Computed values

Task: estimate the PBEsol result for CaAuSb [F-43m] (remark: without LO-TO splitting).
Answer: top zone-centre optical mode 198 cm^-1

Task: estimate the PBEsol+SOC result for Al₂AsSb [P-4m2] (biaxially strained by -2% in the (001) plane) (remark: without LO-TO splitting).
Answer: top zone-centre optical mode 367 cm^-1

Q: What does PBEsol give for InAuPdAg [P3m1] (remark: without LO-TO splitting)?
A: The top zone-centre optical mode is 193 cm^-1.

Q: What does EAM (force field) give for W₂Ag [P-3m1] (remark: without LO-TO splitting)?
A: The top zone-centre optical mode is 198 cm^-1.